Calculated properties

| compound | space group | case | method | remark | binding energy of interstitial sulfur to the vacancy excluding ZPE (positive for attraction) [eV] | trapping energy of interstitial sulfur at the vacancy (positive if trapping is favourable, including r2SCAN zero-point energy) [eV] |
|---|---|---|---|---|---|---|
| CoSi | P213 | S trapped at a vacancy of Si, S next to 7 Co and 6 Si | r²SCAN+rVV10 on rescaled r²SCAN geometries | not checked against measurements; the small cell strains the interstitial, raising its energy | 7.65 | 7.68 |